YScInAl (space group F-43m, #216), neutral antisite Al on the Y sublattice (Al_Y), pure-element reservoirs, 32-atom supercell; DFT-LDA (remark: doubtful: it includes the strain energy of another functional's geometry); energy of formation: 1.35 eV
Pb3SnS4 (space group P21/m), (010) surface, 10.3 Å film; DFT (PBEsol); electron affinity (EA): 3.80 eV
YNi4In (space group F-43m, #216); HSE06 hybrid DFT; DOS within ~0.4 eV of E_F: 0.497 states/eV per atom
MnCoSe2 (space group P-4m2, #115), nanosheet, 3L; rVV10 (remark: doubtful); nearest-neighbor distance averaged over all atoms: 2.387 angstrom; thickness d from the bottommost to the topmost atom: 14.10 angstrom; mean interlayer distance: 5.583 angstrom
β-MgMoO4 (space group C2/m), Pd substituting for Mg (site 1 of 2), 1 in 4; r2SCAN meta-GGA; cell length a: 10.28 angstrom; lattice parameter b: 9.437 angstrom; unit-cell parameter c: 7.094 angstrom; average distance from the dopant site to its 6 nearest neighbors: 2.176 angstrom; change in average atomic volume: 2.696 %
La2PdO2 (1 0 0) (space group I4/mmm, #139), 7.9 Å slab; r2SCAN meta-GGA; VBM depth below vacuum: 2.78 eV
Fe5Co4 (1 1 0) (space group I4/mmm, #139), 11.9 Å slab; r2SCAN meta-GGA; net magnetic moment μ: 2.39 Bohr magnetons per atom
Ga2TeS4 (space group C2/m, #12); DFT-LDA; cell volume per atom: 21.8 Å³/atom
K3N (space group P63/mcm), O substituting for N, 1 in 6; vdW-DF2; substitution energy: -5.09 eV
Y3PbC (space group Pm-3m, #221); DFT (PBEsol); cell volume per atom: 22.9 Å³/atom
BaMg2S3 (0 1 0) (space group Immm, #71), 10.3 Å slab; WC; electron affinity (EA): 2.62 eV
RbNa2AcI6 (space group R3), Ba substituting for Ac, 1 in 4; r2SCAN meta-GGA; total magnetization of the cell: 1 μB; maximum spin magnetic moment on a single atom: 0.180 μB
Pd3CuGa2 (0 1 0) (space group Ibam, #72), 13.1 Å slab; HSE06 hybrid DFT (remark: doubtful: it includes the strain energy of another functional's geometry); surface formation energy: 1.11 J m-2
InAl5P3Sb3 (space group P3m1, #156), neutral antisite P on the Al sublattice (P_Al) (site 4 of 5), pure-element reservoirs, 48-atom supercell; SCAN (remark: doubtful: it includes the strain energy of another functional's geometry); energy of formation: 2.13 eV
HfTiSi (1 0 1) (space group P4/nmm, #129), 9.9 Å slab; HSE06 hybrid DFT; DOS within ~0.2 eV of E_F: 0.686 states/eV per atom
Ga2TeSe, nanosheet; DFT-LDA; VBM depth below vacuum: 5.68 eV
M'-type LuTaO4, Te substituting for Lu (Te_Lu), 1 of 4 replaced; DFT (PBEsol); total magnetization of the cell: 0.983 μB; maximum spin magnetic moment on a single atom: 0.193 μB
Y10In3Sn3 (space group P-62m, #189), Pb substituting for Sn (Pb_Sn), 1 of 6 replaced; DFT-LDA; DOS within ~0.4 eV of E_F: 0.927 states/eV per atom
Ru5Rh3Co4 (space group P3m1, #156), Cu substituting for Co (Cu_Co) (next to 6 Co, 3 Rh and 3 Ru), 6.25% Cu-doped; DFT (PBEsol); DOS within ~0.4 eV of E_F: 1.088 states/eV per atom; DOS spin polarization near E_F: -11.06 %; total magnetization of the cell: 21.85 μB; maximum spin magnetic moment on a single atom: 1.710 μB
Sc3Ir2Ni (space group P4/mmm, #123); r2SCAN meta-GGA; cell length a: 3.178 angstrom; unit-cell parameter c: 9.723 angstrom; crystal density: 9.776 g/cm3; nearest-neighbor distance averaged over all atoms: 2.763 angstrom; separation of the closest pair of atoms: 2.748 angstrom
KCdSbCl6 (11-20) (space group P312, #149), 3.4 Å slab; N12-SX; electron affinity (EA): 3.88 eV
Cd2HgSSe2 (11-20) (space group P3m1, #156), 8.5 Å slab; HISS; electron affinity (EA): 4.21 eV
TiAuAlGa (space group Pmmm, #47); DFT (PBEsol); cell volume per atom: 15.7 Å³/atom
AgAsO3 (space group R-3, #148), neutral antisite Ag on the As sublattice (Ag_As), pure-element reservoirs, 30-atom supercell; DFT-LDA (remark: doubtful: it includes the strain energy of another functional's geometry); energy of formation: 5.25 eV